Crystal  Space group  System  Theory  Remark  Result
tungstenite (WS<sub>2</sub>)  P6<sub>3</sub>/mmc, No. 194  N–N defect pair (N<sub>S</sub>–N<sub>S</sub>), 2H polytype, at the measured lattice, charge 0  r2SCAN  -  S Bader charge averaged over 2 atoms located 4.1 Å from the center of the defect -0.69 e; S Bader charge averaged over 2 atoms located 4.2 Å from the center of the defect -0.69 e; Bader charge on a single S atom at 4.7 Å from the defect centre -0.69 e; Bader charge on a single S atom at 4.9 Å from the defect centre -0.70 e
exit-channel complex of the gas-phase SiBr4 + AlCl3 → SiBr3Cl + AlBrCl2 ligand exchange  -  2S+1 = 1  ωB97M-V//ωB97X-D3(BJ)  not checked against measurements  relative enthalpy at 298 K (vs. separated reactants) -36.6 kJ mol⁻¹
gas-phase reaction GaH2Et → GaH2 + Et  -  -  PBE0-D3(BJ)  -  Ga-C bond length to the leaving ligand in the reactant 1.962 angstrom; total Wiberg-Mayer bond order to the leaving ligand 0.90; relaxed force constant of the breaking bond 228 N/m; net charge on the dissociating ligand in the undissociated reactant from Bader analysis -0.40 e; unrelaxed electronic dissociation energy 336 kJ mol⁻¹
Cu  Fm-3m, No. 225  Ag_Cu–Cl_Cu defect pair, 108-site supercell, 4.34 Å apart, on lattice sites 4.37 Å apart, sharing 2 host neighbours  r2SCAN  -  relaxation volume difference ΔΩ<sub>rel</sub> (pair minus sum of isolated defects) -0.1 Å3; maximum host-atom displacement 0.11 angstrom; Bader charge on Ag -0.17 e; minimum Ag-Cu distance 2.57 angstrom; off-center displacement of Ag 0.00 angstrom; Bader charge on Cl -0.61 e
AlMe2(OiPr) adsorbed on amorphous HfO2 with 6.7 OH per nm²  -  coverage 0.84 per nm², intact  r2SCAN+rVV10  one small patch, and a learned potential made the glass  energy cost of deforming the surface to its adsorbed geometry 0.58 eV; ΔE<sub>def</sub> of the adsorbate 0.85 eV; interaction energy of the deformed adsorbate and surface -4.10 eV; nonlocal dispersion contribution to the adsorption energy -0.74 eV
gaseous HfMe2  -  name: dimethylhafnium  ωB97M-V without VV10//ωB97X-D3(BJ)  not checked against measurements; the spin-orbit correction may lower a closed shell slightly too much  mean static electronic polarisability 15.6 Å3
substrate-free ZrO<sub>2</sub> film with a thickness of 8 cation layers, cut parallel to the (001) plane of the polar Pca21 crystal  -  polar axis c, bare, faces named by its polarization as cut  r2SCAN+rVV10  not checked against measurements; the film left that phase as it relaxed, and what it became depends on the search  slab energy in excess of the bulk crystal divided by the total area of both surfaces 1.832 J m-2; energy difference E − E<sub>m</sub> (m: bulk monoclinic P21/c phase) 416.2 meV per cation; vacuum level of the positively polarized surface relative to the negatively polarized surface -0.04 eV
C  Fd-3m, No. 227  B interstitial defect, charge +1, Cs but nearly C2v symmetry, local vibrational mode: the highest of 2, mainly a stretch of C-B  PBEsol at r2SCAN's lattice  the structure may be metastable in r2SCAN  harmonic vibrational frequency 1787 cm-1
gaseous FeOBr2⁺  -  sextet, rearranged, cation of: dibromooxoiron  ωB97X-D3(BJ)  -  Hirshfeld charge on Fe 0.73 e; Hirshfeld charge on O -0.19 e; minimum Hirshfeld atomic charge q(Br) 0.08 e; highest q<sub>Hirshfeld</sub> among the Br atoms 0.38 e; Hirshfeld atomic spin population of iron 4.00; Hirshfeld atomic spin population of oxygen 0.35
(010)-oriented monoclinic HfO<sub>2</sub> between (110)-oriented molybdenum electrodes with an additional 5.6 oxygen atoms per square nanometre  -  Hf atom (bonded to 6 O at 2.02 to 2.19 Å and 1 Mo at 3.65 Å; 2.0 Å from the defect's centre; 3.1 Å into the monoclinic HfO2(010) from the electrode's outer plane) at an O vacancy (1.9 Å into the monoclinic HfO2(010) from the electrode's outer plane) in a stack  LAK ΔSCF on r2SCAN geometries  atoms' shifts narrowly missed their lab check; one small model of the interface; the oxide's binding energies are probably too high  shift in Hf 4f core-electron binding energy (CEBE) on going from HfF<sub>4</sub> gas (vacuum-level zero) to the solid (Fermi-level zero) -8.84 eV
Cl-passivated Si(110)  -  reaction H2(g) + Cl* → H* + HCl(g) (exchange with a surface group; the two bonds swap partners) at a surface Si atom, 1.25 nm² cell  r2SCAN+rVV10  includes the strain of a crowded layer  zero-point vibrational energy (ZPVE) correction to the barrier height, measured from the adsorbed state 0.06 eV; ZPE correction to the apparent activation barrier, measured from the separated reactants 0.09 eV; ZPE shift of the initial-state adsorption energy (before reaction) 0.03 eV; ΔZPE of reaction (separated reactants → separated products) 0.08 eV
freestanding (110)-oriented rutile SnO<sub>2</sub> (P42/mnm) film 4 cation layers thick  -  2×1 cell, with 1 NH3 taken up on each face per 43 Å² cell  r2SCAN+rVV10  not checked against measurements; sensitive to the arrangement of H  absolute electrostatic potential energy difference between the vacuum regions on either side of the slab 0.00 eV; change in ionization potential relative to the bare film (from the bulk VBM, averaged over both surfaces) -1.98 eV
hydrolytic Si–O bond scission by H<sub>3</sub>O⁺ in aqueous acid for silicon oxynitride modeled as the Si(NHSiH<sub>3</sub>)(OSiH<sub>3</sub>)(OH)-OSiH<sub>3</sub> cluster  -  3 further explicit waters, etchant at 1 mol/L, associative path  ωB97M-V/SMD//B3LYP-D4  this method missed its lab check; in ωB97M-V/SMD it lies below a neighboring minimum, so is no barrier from that side  relative free energy of the second transition structure (H transfer) at 25 °C, with the sum of the isolated reactants set to zero 41.0 kJ mol⁻¹
a free-standing (10-10) film of 6 cation layers cut from wurtzite (P63mc) ZnO  -  2×1 cell, with 1 × (3 O replaced by 2 N) on each face per 34 Å² cell  one-shot HSE06 on r2SCAN+rVV10 orbitals and geometries  not checked against measurements  surface energy per unit area (mean of both faces, relative to the crystal and free NH3 and H2O at 0 K) 3.0 J m-2; energy relative to the bulk wurtzite (P63mc) phase and free NH3 and H2O at 0 K 517.6 meV per cation; energy to replace 3 O of the bare film with 2 N, using NH<sub>3</sub> and producing H<sub>2</sub>O (negative if favored) 4.096 eV; change in ionization potential relative to the bare film (from the bulk VBM, averaged over both surfaces) -0.58 eV
hydrogenated a-SiCN containing 39 atom % H (Si<sub>36</sub>N<sub>22</sub>C<sub>28</sub>H<sub>54</sub> supercell)  -  one He atom  r2SCAN+rVV10  not checked against measurements; the glass is a bond-switching model  median permeation barrier over 5 cells (highest point on the lowest-barrier path through the glass, relative to the free gas) 0.12 eV; ZPVE-corrected permeation energy barrier (top of the easiest percolation path through the glass, free gas taken as zero, median over 5 cells) 0.15 eV; activation energy for diffusion, from the most stable site to the top of the easiest path through the glass (median of 5 cells) 0.15 eV; ZPE-corrected E<sub>a</sub> for diffusion (energy maximum on the lowest-barrier route through the amorphous solid, relative to the deepest site, median of 5 cells) 0.16 eV
amorphous Al<sub>2</sub>O<sub>3</sub> film surface with an areal OH density of 7.2/nm²  -  reaction [C2H3O2]* + MoCp2H2 → H* + [C2H3O2]MoH(C5H5)2* (MoCp2H2 = bis(cyclopentadienyl)dihydridomolybdenum) at a full inhibitor layer of acetic acid (bound by AcOH + OH* → C2H3O2* + H2O; 5.4 per nm²), 1.11 nm² cell  ωB97M-V//r2SCAN+rVV10  not checked against measurements; a higher saddle may lie on the way; an unconfirmed saddle; one patch of a glass that a learned potential made; other bonds change too; the reference layer relaxed to a lower form; the slab has a lower form  apparent barrier (transition state vs. separated reactants) 2.60 eV; activation barrier from the adsorbed state 3.34 eV
free-standing monolayer 1H-MoS2 with one Mo vacancy  -  in a periodic sheet of 80 atoms  r2SCAN+rVV10  -  total spin magnetic moment 0.00 μB; radius of the widest straight channel through the sheet (to the nuclei) 1.91 Å; largest displacement of an atom as the defect relaxes 0.08 Å
HfO<sub>2</sub> with the monoclinic P21/c structure and 18.8% cationic substitution by Ti  -  stress-free, one quasi-random Hf26Ti6O64 cell  HSE06 on r2SCAN+rVV10 geometries  not checked against measurements  highest occupied energy level vs. that of the polar Pca2_1 polymorph, aligned on the anions 0.06 eV; E<sub>CBM</sub> − E<sub>CBM</sub>(polar Pca21 phase), aligned at the anions 0.21 eV
clean (110) surface of molybdenum  -  N atom (in H6NSi3; bonded to 3 Si, and to Mo of the surface) of reacted trisilylamine (split into H7NSi3 (on Mo) and 2 × H (on Mo)), coverage 0.89 per nm²  r2SCAN ΔSCF on r2SCAN+rVV10 geometries  not checked against measurements; other products may be lower  ΔBE(N 1s) vs. N bonded to 3 Si in gas-phase SiH<sub>3</sub>(NSi<sub>2</sub>H<sub>6</sub>), after adding the work function Φ of the adsorbate-free surface -1.98 eV; initial-state contribution to ΔCEBE(N 1s) w.r.t. N bonded to 3 Si in an isolated SiH<sub>3</sub>(NSi<sub>2</sub>H<sub>6</sub>) molecule, with the work function φ of the adsorbate-free slab added 1.02 eV; relaxation contribution to the N 1s chemical shift relative to N bonded to 3 Si in the free SiH<sub>3</sub>(NSi<sub>2</sub>H<sub>6</sub>) molecule, after addition of the adsorbate-free substrate's work function -3.00 eV
surface obtained from bare a-InGaZnO<sub>4</sub> by exchanging 1.7 O per nm² for 2 F apiece  -  1.16 nm² cell  r2SCAN+rVV10  from a provisional projection; one patch of a glass that a learned potential made  average Ga-O back-bond ICOHP before surface modification (bonds that stay intact, surface Ga that receives 1 added F) -5.45 eV; back-bond strength as mean ICOHP after modification, intact Ga–O bonds of surface Ga bonded to 1 added F -5.79 eV
BNB* → BN* + B* on Ru(0001)  -  -  r2SCAN+rVV10//rev-vdW-DF2  not checked against measurements  ΔE<sub>r</sub> (each adsorbed species calculated separately) 0.53 eV
amorphous mixed oxide of indium, gallium and zinc in the atomic proportions 1:1:2  -  O atom (of a hydroxyl; neighbours Zn at 1.93 Å (which has 4 O), Ga at 1.99 Å (5 O); H at 0.991 Å; 0.99 Å from the defect) at interstitial H (charge -1; as a hydroxyl; nearest metals Zn at 2.3 Å, Zn at 2.3 Å, Ga at 2.5 Å, Ga at 2.8 Å and In at 3.0 Å)  LAK on r2SCAN geometries  such values missed their lab check; a learned potential made the glass; metals trap two of the electrons, and in HSE06 such forms are almost never as stable as charge +1  ¹⁷O quadrupole coupling constant (C_Q) -4.64 MHz; EFG asymmetry parameter η 0.51
zinc-blende ZnS  -  H–H defect pair (H<sub>i</sub>–H<sub>i</sub>), in its lowest form at each charge  HSE06  not checked against measurements  Ω<sub>rel</sub> at q = 0 6.7 Å3; lower bound over defect orientations of the formation energy change per unit tensile biaxial strain in the (001) plane, defect charge 0 -34 meV/%; upper bound over defect orientations of the formation energy change per unit tensile biaxial strain in the (001) plane, defect charge 0 -21 meV/%; strain derivative of the defect formation energy for uniaxial stress along [110] (tensile strain positive), charge state 0, minimum over defect orientations -17 meV/%; strain sensitivity of the defect formation energy under [110] uniaxial tensile stress, signed maximum over orientations (q = 0) -11 meV/%
aqueous [Fe(C3H2O4)(OH)(H2O)3]  -  octahedral, sextet, ligand bound by 2 carboxyl O; ligand, in any protonation state: malonate  B3LYP-D4/C-PCM with no outer waters  -  highest normal-mode frequency (harmonic) 3825 cm-1